Calculated properties

With r2SCAN+rVV10, we obtain for SrSb2 (P21/m) a mean energy of a set of vacancies of 0.49 eV.
With DFT-r2SCAN, we obtain for Al3Mn2 (P4132) a mean energy of a set of vacancies of 0.64 eV.